Calculated properties

| Compound | Case | Functional | Remark | ΔE_seg (reference: same defect in bulk WSi2, negative = segregation favored) [eV] |
|---|---|---|---|---|
| diffusion of the interstitial N along the coincidence interface of tetragonal WSi2(110) with Ta-terminated WC-type TaN(0001) | coincidence-site match of 4:9 surface cells, θ = 0.2°, TaN strain 3.1%, 2.3% | DFT-PBEsol | the same calculation in r2SCAN missed its lab check; an idealized interface | -4.14 |
| diffusion of the pair of substitutional Sb and a vacancy on Si sites along the (114)[1-10] symmetric tilt grain boundary in C11b WSi2 | - | DFT-PBEsol | not checked against measurements | -2.93 |